DFT results

We ran r2SCAN meta-GGA on InN2STi4 (P-6m2, hexagonal) and found that its cell parameter a is 3.133 Å, its lattice parameter c is 12.47 Å, its mass per unit volume is 5.738 g/cc, its average nearest-neighbor distance is 2.258 Å, its smallest first-neighbour distance of titanium is 2.083 Å and its maximum first-shell Ti–neighbour separation r_max is 2.133 Å.
We ran r2SCAN meta-GGA on CuGa3Y2Zn4 (P-4m2, tetragonal) and found that its formation energy from the elements is -0.47 eV/atom.
We ran HSE06 hybrid DFT on Pb2Ti2O5 (Pmmm) (remark: doubtful: it includes the strain energy of another functional's geometry) and found that its formation energy from the elements is -2.12 eV/atom.
When C5Ge3Si4 (P3m1, trigonal) is calculated with r2SCAN meta-GGA, the cell parameter a is 3.052 Å, the lattice parameter c is 18.82 Å, the mass per unit volume is 4.268 g/cc and the average nearest-neighbor distance is 1.945 Å.